Calculated properties

Cs3Hg2Cl7 [I4/mmm] was studied in r²SCAN+rVV10, where its mean electron effective mass equals 0.45 m_e.
Within r2SCAN meta-GGA, Tl2CuInF6 [Fm-3m] is found to have a mean electron effective mass of 0.79 m_e.
HfTi<sub>2</sub>Pt<sub>4</sub>Sb<sub>4</sub> [I-42m] was studied in r2SCAN meta-GGA, where its mean electron effective mass equals 1.00 m_e.
Within r²SCAN+rVV10, cubic CsSnBr<sub>3</sub> is found to have a mean electron effective mass of 0.27 m_e.
In<sub>3</sub>VF<sub>6</sub> [Pnnm] was studied in r²SCAN+U, where its mean electron effective mass equals 24.00 m_e.
Rb<sub>2</sub>Te<sub>3</sub> [Pnma] was studied in r²SCAN+rVV10, where its mean electron effective mass equals 0.35 m_e.
Within r2SCAN meta-GGA, KBaCoH<sub>6</sub> [F-43m] is found to have a mean electron effective mass of 1.10 m_e.
sulvanite-type Cu3VTe4 [P-43m] was studied in r²SCAN+rVV10, where its mean electron effective mass equals 2.10 m_e.
double perovskite Ca<sub>2</sub>ScTaO<sub>6</sub> was studied in r2SCAN meta-GGA, where its mean electron effective mass equals 1.00 m_e.
CaCd<sub>2</sub>ZnO<sub>4</sub> [P2/m] was studied in r2SCAN meta-GGA, where its mean electron effective mass equals 0.25 m_e.
SrAu<sub>2</sub>O<sub>4</sub> [I4<sub>1</sub>/a] was studied in r2SCAN meta-GGA, where its mean electron effective mass equals 2.90 m_e.
IrTe<sub>2</sub>Cl [R3m] was studied in r²SCAN+rVV10, where its mean electron effective mass equals 1.10 m_e.
KPbPS<sub>4</sub> [Pnma] was studied in r²SCAN+rVV10, where its mean electron effective mass equals 0.81 m_e.
Li<sub>4</sub>GaSbO<sub>6</sub> [C2] was studied in r2SCAN meta-GGA, where its mean electron effective mass equals 0.53 m_e.
CuC<sub>4</sub>N<sub>10</sub>H<sub>10</sub>Br<sub>2</sub> [P-1] was studied in r²SCAN+rVV10, where its mean electron effective mass equals 20.00 m_e.
Within r2SCAN meta-GGA, YP<sub>5</sub>O<sub>14</sub> [C2/c] is found to have a mean electron effective mass of 0.57 m_e.
Sr<sub>3</sub>Sc<sub>2</sub>O<sub>5</sub>Te [P4/mmm] was studied in r2SCAN meta-GGA, where its mean electron effective mass equals 0.51 m_e.
Within r2SCAN meta-GGA, La2GeO4Se [Pbcm] is found to have a mean electron effective mass of 6.10 m_e.
Within r²SCAN+rVV10, BaNiUSe<sub>3</sub> [Cmcm] is found to have a mean electron effective mass of 4.00 m_e.
Within r2SCAN meta-GGA, SrTaO<sub>2</sub>N [Ima2] is found to have a mean electron effective mass of 0.52 m_e.
FrKMnBr4 [P21/m] was studied in r²SCAN+U+rVV10, where its mean electron effective mass equals 0.40 m_e.
Within r2SCAN meta-GGA, RbMg2Zn2P3 [R-3m] is found to have a mean electron effective mass of 0.13 m_e.
Within r²SCAN+rVV10, KGaCl<sub>3</sub> [P2<sub>1</sub>/c] is found to have a mean electron effective mass of 3.90 m_e.
Within r2SCAN meta-GGA, CaSnS<sub>3</sub> [R-3] is found to have a mean electron effective mass of 1.20 m_e.